PBEsol run on ScCoNi2B2 (Cccm) (remark: doubtful: the cell and its end members may not have kept one structure) finished: formation energy referenced to the P6/mmm phases of ScCo3B2 and ScNi3B2 = -18.11 meV atom⁻¹